InGaZnO$_4$ quenched into the amorphous state at 3 K ps⁻¹, O atom (neighbours Zn at 1.92 Å (which has 4 O), Zn at 1.94 Å (4 O), Zn at 2.12 Å (4 O), In at 2.12 Å (5 O)), sample 4, generated by quenching, no defect introduced, smeared by 1 eV, energy axis anchored to the peak position measured for ZnO by LAK with a full core hole on r²SCAN geometries (remark: such values missed their lab check; a learned potential made the glass) -> onset of the O K-edge absorption (where the cross-section reaches 0.25 Mb) 532.20 eV, centroid of the O K-edge absorption (over 528 to 548 eV) 538.66 eV, peak energy of the O K-edge absorption (the only peak) 534.3 eV